With r2SCAN+rVV10, we obtain for ZnNb4Se8 (space group F-43m, No. 216) a shear modulus μ of 40 GPa and an elastic modulus of 103 GPa.
Calculations on Mg3Pt3Ge4 (space group Im-3m) with r2SCAN yield a hyperbolic window width ΔE of 0.00 eV, a C* value in CIELAB colour space of 4, a color coordinate L* of 80, a CIELAB a* of 0.00, a b* color value (+ yellow, − blue) of -4 and a minimum plasma energy over polarizations of 3.31 eV.